Simulation summary

a threefold-coordinated Si atom bonded to two O and one Si near the interface of SiO₂ on Si₀.₇₅Ge₀.₂₅(110) strained to the in-plane lattice constant of Si (1.4 Å into the amorphous SiO2 from interface 1, total charge 0, reaction: Si-H + HCl → Si-Cl + H2) was studied in RPBE (remark: one path at one site in one model; the products have a lower arrangement; not checked against measurements), where its energy of the final state relative to the neutral passivated site alone and HCl in the gas equals 0.84 eV.